{"compound": "CN on Ge(111) at +0.7% strain", "method": "HSE06", "ionisation potential [eV]": 9.02, "electron affinity [eV]": 8.47}
{"compound": "CN on the C face of 3C-SiC(111) at −2.3% strain", "method": "Our DFT code (r²SCAN)", "ionisation potential [eV]": 11.6, "electron affinity [eV]": 10.1}
{"compound": "diamond (111) with mixed Cl/F/H termination (1/3 ML each) under +1.1% strain", "method": "VASP (HSE06)", "ionisation potential [eV]": 6.79, "electron affinity [eV]": 1.55}
{"compound": "(2/3 CN + 1/3 As)/3C-SiC(111) (Si face)", "method": "Our DFT code (r²SCAN)", "ionisation potential [eV]": 9.91, "electron affinity [eV]": 8.19}
{"compound": "Si(111) terminated with 1/3 ML each of CF3, F and N at +3% strain", "method": "HSE06", "ionisation potential [eV]": 6.49, "electron affinity [eV]": 5.57}
{"compound": "Si face of 3C-SiC(111) with 2/3 ML of F and 1/3 ML of Cl", "method": "Our DFT code (r²SCAN)", "ionisation potential [eV]": 7.79}
{"compound": "strained Si(111) (−1.7%) functionalized with ⅔ monolayer of Br and ⅓ monolayer of H", "method": "VASP (HSE06)", "ionisation potential [eV]": 5.55, "electron affinity [eV]": 4.56}
{"compound": "1:1:1 Br/Cl/NC-terminated Si(111) surface", "method": "Our DFT code (r²SCAN)", "ionisation potential [eV]": 6.74, "electron affinity [eV]": 5.98}